DFT results

Within ωB97X-D3(BJ), gaseous Nb(tBu)F4⁻ (doublet, anion of: (tert-butyl)tetrafluoroniobium) is found to have a distance between the central Nb atom and a coordinating C atom of 2.188 Å, a shortest centre–ligand Nb–F bond distance of 1.905 Å, a longest Nb(center)–F(ligand) distance of 1.994 Å, a minimum bond angle θ(C–Nb–F) of 90 °, a largest ∠C–Nb–F of 111 ° and a θ_min(F–Nb–F) of 89 °.